{"compound": "diamond cubic Si", "space_group": "Fd-3m", "system": "In on Si's site next to a vacancy of Si, charge +1", "method": "r²SCAN", "remark": "such values missed their lab check; one k-point can split like atoms by about 0.3 eV; the frozen core may make Si's shifts 10 to 20% too large", "silicon 2p initial-state chemical shift in binding energy, referenced to the perfect lattice and averaged over the 4 atoms in the lower-valued of 2 distinct sets lying 2.9 Å from the centre of the defect [eV]": 0.47, "mean Si 2p BE shift vs. defect-free bulk in the initial-state approximation (2 atoms 2.9 Å from the defect centre, higher-valued of 2 groups at this distance) [eV]": 0.58, "initial-state chemical shift of the Si 2p binding energy with respect to the defect-free host, averaged over 3 atoms located 4.0 Å from the center of the defect [eV]": 0.17, "initial-state chemical shift of the Si 2p binding energy with respect to the defect-free host, averaged over 6 atoms located 4.8 Å from the center of the defect [eV]": 0.30}